Simulation summary

We ran PBEsol at r²SCAN's lattice on the Al_In-C_O complex in bixbyite diindium trioxide (Ia3̄, No. 206) (charge state +2, C1 symmetry) (remark: the structure may be metastable in r2SCAN) and found that its average distance between the defect C atom and 2 neighboring O atoms is 1.285 Å and its average distance between the defect Al atom and 3 neighboring O atoms is 1.783 Å.

When the C_Si-Liᵢ complex in α-quartz silicon(IV) oxide (charge state 0, C1 symmetry) is calculated with PBEsol at r²SCAN's lattice, the average distance between the defect C atom and 2 neighboring O atoms is 1.346 Å.

When C_O in sapphire (aluminum(III) oxide) (charge state +3, C1 symmetry) is calculated with PBEsol at r²SCAN's lattice, the average distance between the defect C atom and 2 neighboring O atoms is 1.430 Å.

We ran HSE06 at r²SCAN's lattice on C on O's site next to Si on Hf's site in monoclinic HfO2 (P21/c) (charge +2, at a 3-fold site of O, C1 symmetry) and found that its average distance between the defect C atom and 2 neighboring O atoms is 1.443 Å and its average distance between the defect Si atom and 2 neighboring O atoms is 1.739 Å.

When C_O in tetragonal rutile tin(IV) oxide (charge state +2, C1 symmetry) is calculated with RPBE at r²SCAN's lattice, the average distance between the defect C atom and 2 neighboring O atoms is 1.297 Å.

We ran HSE06 at r²SCAN's lattice on Cᵢ in beta-gallium sesquioxide (C2/m, No. 12) (charge state +2, C1 symmetry) and found that its average distance between the defect C atom and 2 neighboring O atoms is 1.277 Å.

When interstitial C in monoclinic ZrO2 (P21/c) (charge +2, C1 symmetry) is calculated with RPBE at r²SCAN's lattice, the average distance between the defect C atom and 2 neighboring O atoms is 1.327 Å.